First-principles data

crystal & case & method & remark & m$_{spin}$(coated FM slab) − m$_{spin}$(uncoated FM slab) [μB per molecule] \\
\hline
bare Co(0001) & ordered monolayer of the phosphonic acid C4H11O3P (R-PO(OH)2 → RPO3H* + ½ H2, R = butyl), 3.81 molecules per nm², 1 per cell & rev-vdW-DF2 & not checked against measurements; uncertain by about 0.2 μB & 0.1 \\